{"compound": "clean (110) surface of tungsten", "system": "MoO2Cl2 adsorbed on a full inhibitor layer of aniline (bound by aniline → C6H6N* + ½ H2; 2.7 per nm²), 1.48 nm² supercell", "method": "transition-state theory on optB88-vdW//r²SCAN+rVV10", "remark": "not checked against measurements; with estimated vibrations", "Arrhenius activation energy of molecular desorption (400 °C) [eV]": 2.34, "log10 of the rate constant of molecular desorption in s⁻¹ (250 °C)": -4.5, "log10 of the rate constant of molecular desorption in s⁻¹ (400 °C)": 0.5, "log10 of the rate constant of molecular desorption in s⁻¹ (550 °C)": 3.7}
{"compound": "bare cubic TaN(100), distorted", "system": "reaction Hf(NMe2)4 → C8H23HfN4* + H* (by C-H scission, on the surface's metal atoms; Hf(NMe2)4 = tetrakis(dimethylamido)hafnium) at a full inhibitor layer of 3-hexyne (bound by hexyne → C6H9* + ½ H2; 3.2 per nm²), less one molecule per cell,, 1.54 nm² cell", "method": "r²SCAN+rVV10", "remark": "an unconfirmed saddle; its electronic state is in doubt; the ideal slab's distortion is peculiar to this cell", "Bader charge of the reacting Ta atom at the transition state [e]": 2.02, "Bader charge of the reacting C atom at the transition state [e]": 0.58, "Bader charge of the reacting H atom at the transition state [e]": -0.43}
{"compound": "clean (0001) surface of ruthenium", "system": "reaction Hf(NMe2)4 → Hf(NMe2)3* + NMe2* (Hf(NMe2)4 = tetrakis(dimethylamido)hafnium) at a full inhibitor layer of phenol (bound by phenol → C6H5O* + ½ H2; 2.5 per nm²), less one molecule per cell,, 1.57 nm² supercell", "method": "r²SCAN+rVV10", "remark": "the inhibitors move aside, over an unknown barrier", "reacting Hf-N distance at the transition state [Å]": 3.15, "reacting Hf-Ru distance at the transition state [Å]": 3.49, "reacting N-Ru distance at the transition state [Å]": 2.65}
{"compound": "clean amorphous HfO₂", "system": "reaction [C6H6N]* + Ru(tmm)(CO)3 → [C6H6N]Ru(tmm)(CO)2* + CO (Ru(tmm)(CO)3 = tricarbonyl(trimethylenemethane)ruthenium) at a full inhibitor layer of aniline (bound by aniline → C6H6N* + H*; 1.7 per nm²), at a gas pressure of 10 Pa, in a 1.19 nm² simulation cell", "method": "transition-state theory on rev-vdW-DF2//r²SCAN+rVV10", "remark": "not checked against measurements; an unconfirmed saddle; one patch of a glass that a learned potential made; with estimated vibrations", "log10 of the rate constant of the reaction from the adsorbed state in s⁻¹ (250 °C)": -8.7}
{"compound": "dimerized Si(100)-(2×1) surface saturated with one Cl atom per dimer atom", "system": "reaction Cl* + Si3H8 → SiH3* + SiH2(SiH3)Cl, 1.18 nm² supercell", "method": "ωB97M-V//r²SCAN+rVV10", "remark": "not checked against measurements; other bonds change too", "reaction energy (from the separated reactants to the adsorbed products) [eV]": -0.65, "reaction energy (from the separated reactants to the separated products) [eV]": -0.30, "desorption energy of the gaseous product [eV]": 0.35}
{"compound": "clean TiN(100)", "system": "reaction [C4H9S]* + Y(MeCp)3 → MeCp* + [C4H9S]Y(MeCp)2 (Y(MeCp)3 = tris(methylcyclopentadienyl)yttrium) at a full inhibitor layer of butanethiol (bound by BuSH → C4H9S* + ½ H2; 5.6 per nm²), less one molecule per cell,, at a gas pressure of 10 Pa, in a 1.78 nm² simulation cell", "method": "transition-state theory on optB88-vdW//r²SCAN+rVV10", "remark": "not checked against measurements; from a constrained structure, not a true saddle; its electronic state is in doubt; the reference layer relaxed to a lower form; with estimated vibrations", "Arrhenius activation energy of the reaction from the adsorbed state (250 °C) [eV]": 4.44, "log10 of the rate constant of the reaction from the adsorbed state in s⁻¹ (250 °C)": -30.8}
{"compound": "clean (111) surface of copper", "system": "reaction Ru(EtCp)2 → C14H17Ru* + H* (by C-H scission; Ru(EtCp)2 = bis(ethylcyclopentadienyl)ruthenium) at a full inhibitor layer of butylphosphonic acid (bound by BuPO3H2 → PC4H10O3* + ½ H2; 5.4 per nm²), less one molecule per cell,, at a gas pressure of 10 Pa, in a 1.48 nm² simulation cell", "method": "transition-state theory on optB88-vdW//r²SCAN+rVV10", "remark": "not checked against measurements; an unconfirmed saddle; the inhibitors move aside, over an unknown barrier; the reference layer relaxed to a lower form; with estimated vibrations", "log10 of the rate constant of the reaction from the adsorbed state in s⁻¹ (250 °C)": -12.0}
{"compound": "amorphous SiO2 with 4.1 OH per nm²", "system": "reaction [C4H10O2Si]H* + Ru(EtCp)2 → [C4H10O2Si]Ru(EtCp)* + EtCpH (Ru(EtCp)2 = bis(ethylcyclopentadienyl)ruthenium) at a full inhibitor layer of butyltrihydroxysilane (bound by Si(nBu)(OH)3 + H* → SiC4H11O2* + H2O; 2.8 per nm²), less one molecule per cell,, 1.45 nm² cell, gas at 10 Pa", "method": "transition-state theory on r²SCAN+rVV10", "remark": "not checked against measurements; an unconfirmed saddle; one patch of a glass that a learned potential made; the separated products may be too high; the slab has a lower form; with estimated vibrations", "log10 of the net rate per site in s⁻¹, ignoring competing reactions (150 °C)": -17.0, "log10 of the net rate per site in s⁻¹, ignoring competing reactions (250 °C)": -14.1, "log10 of the net rate per site in s⁻¹, ignoring competing reactions (350 °C)": -12.3}